First-principles data

When trisilver arsenate (Ag3AsO4) in R3c is calculated with r2SCAN with spin–orbit coupling (remark: The undoped crystal's own electrons and holes change the coefficient by 10 μV/K or more up to 10¹⁸ per cm³ at 300 K, up to 10²⁰ at 600 K and up to 10²⁰ at 900 K, and the second set's often at heavier doping and lower temperature too. Those values, of which some even have their sign reversed, hang on the gap, and on giving electrons and holes the same relaxation time. r2SCAN usually makes a gap too narrow. HSE06 gives these bands a gap of 1.40 eV), the n_i(300 K) is 3.8e+16 cm⁻³, the n_i(600 K) is 4.1e+18 cm⁻³ and the n_i(900 K) is 2.4e+19 cm⁻³.
We ran r2SCAN with spin–orbit coupling on Hg2CdZnS4 in I-42m (remark: The undoped crystal's own electrons and holes change the coefficient by 10 μV/K or more up to 10¹⁸ per cm³ at 900 K, and the second set's often at heavier doping and lower temperature too. Those values hang on the gap, and on giving electrons and holes the same relaxation time. r2SCAN usually makes a gap too narrow. HSE06 gives these bands a gap of 1.38 eV) and found that its n_i(600 K) is 1.3e+16 cm⁻³ and its n_i(900 K) is 3e+17 cm⁻³.
When La3SbN2 in Pmmn is calculated with HSE06 with spin–orbit coupling, the n_i(300 K) is 7.1e+16 cm⁻³, the n_i(600 K) is 2.1e+18 cm⁻³ and the n_i(900 K) is 8.5e+18 cm⁻³.
When AgBiZnO4 in Imma is calculated with HSE06 with spin–orbit coupling, the n_i(300 K) is 3.8e+16 cm⁻³, the n_i(600 K) is 3.9e+18 cm⁻³ and the n_i(900 K) is 2.2e+19 cm⁻³.
We ran HSE06 with spin–orbit coupling on palladium disulfide (PdS2) in C2/m and found that its n_i(600 K) is 3.3e+16 cm⁻³ and its n_i(900 K) is 1e+18 cm⁻³.
We ran r2SCAN with spin–orbit coupling on MgHg4Se5 in I-4m2 (remark: The undoped crystal's own electrons and holes change the coefficient by 10 μV/K or more up to 10¹⁹ per cm³ at 300 K, up to 10²⁰ at 600 K and up to 10²⁰ at 900 K, and the second set's often at heavier doping and lower temperature too. Those values, of which some even have their sign reversed, hang on the gap, and on giving electrons and holes the same relaxation time. r2SCAN can close a real gap. HSE06 gives these bands a gap of 0.32 eV) and found that its n_i(300 K) is 9.2e+17 cm⁻³, its n_i(600 K) is 4e+18 cm⁻³ and its n_i(900 K) is 1e+19 cm⁻³.
We ran HSE06 with spin–orbit coupling on MnP4 in Cc and found that its n_i(900 K) is 1.3e+16 cm⁻³.
We ran HSE06 with spin–orbit coupling on BaCu4S3 in Cmcm and found that its n_i(600 K) is 5.5e+15 cm⁻³ and its n_i(900 K) is 1.8e+17 cm⁻³.